{"formula": "Na2Bi2S3Te", "sg": "Cm", "case": "+1.6% uniaxial strain along [100], other dimensions held", "xc": "PBEsol+D3", "hole mass (harmonic mean over directions) [m_e]": 0.721}
{"formula": "GeSi5N8", "sg": "I-4", "xc": "PBE", "remark": "doubtful", "hole mass (harmonic mean over directions) [m_e]": 1.293}
{"formula": "aluminum nitride (AlN)", "case": "+2.4% shear strain between [0001] and [11-20]", "xc": "GLLB-SC", "hole mass (harmonic mean over directions) [m_e]": 0.766}
{"formula": "antimony trisulfide (Sb2S3)", "case": "two-dimensional crystal, +2% uniaxial strain in its plane, at right angles to a shortest lattice vector, other dimensions held", "xc": "LDA", "remark": "doubtful: the k-points may have missed a band edge, or a crossing of bands", "hole mass (harmonic mean over directions) [m_e]": 1.854}
{"formula": "InGaAlP3", "sg": "Cm", "case": "at 4 GPa", "xc": "PBEsol+D3(BJ)", "hole mass (harmonic mean over directions) [m_e]": 0.276}
{"formula": "Si5GeP8", "sg": "Cc", "xc": "r²SCAN", "remark": "doubtful", "hole mass (harmonic mean over directions) [m_e]": 2.108}
{"formula": "ZrSiC2", "sg": "P3m1", "xc": "SCAN", "remark": "doubtful", "hole mass (harmonic mean over directions) [m_e]": 0.426}
{"formula": "Sc2GaAl3N6", "sg": "Cm", "case": "+1% uniaxial strain along [100]", "xc": "PBEsol", "hole mass (harmonic mean over directions) [m_e]": 0.557, "energy relative to the unstrained cell [meV/atom]": 0.764, "uniaxial stress, positive in tension [GPa]": 2.610}
{"formula": "Ag2TaNbO6", "sg": "Amm2", "xc": "LDA", "hole mass (harmonic mean over directions) [m_e]": 1.024}
{"formula": "CdZn2SeTe2", "sg": "Cm", "xc": "r²SCAN", "hole mass (harmonic mean over directions) [m_e]": 0.243}
{"formula": "aluminum arsenide (AlAs)", "case": "+4.5% shear strain between [001] and [110]", "xc": "LDA", "hole mass (harmonic mean over directions) [m_e]": 0.238, "energy relative to the unstrained cell [meV/atom]": 7.585, "shear stress [GPa]": 2.410}
{"formula": "W4S5Se3", "sg": "P3m1", "case": "-1% biaxial strain in the (0001) plane", "xc": "PBE+D3(BJ)", "hole mass (harmonic mean over directions) [m_e]": 0.906, "energy relative to the unstrained cell [meV/atom]": 3.589, "mean in-plane stress, positive in tension [GPa]": -2.946}
{"formula": "ScAlGaN3", "sg": "P3m1", "xc": "PBE", "hole mass (harmonic mean over directions) [m_e]": 0.660}
{"formula": "In4Se3S", "case": "two-dimensional crystal", "xc": "SCAN", "remark": "doubtful", "hole mass (harmonic mean over directions) [m_e]": 3.285}
{"formula": "silica (SiO2)", "sg": "P6422", "case": "+4.5% uniaxial strain along [1-100]", "xc": "PBE", "remark": "doubtful", "hole mass (harmonic mean over directions) [m_e]": 2.696}
{"formula": "MoSeTe", "sg": "P-6m2", "xc": "optB88-vdW", "hole mass (harmonic mean over directions) [m_e]": 1.049, "shear modulus (Hill average) [GPa]": 30.49, "Young's modulus (Hill average) [GPa]": 76.53, "elastic constant C11 [GPa]": 148.8, "elastic constant C12 [GPa]": 44.16}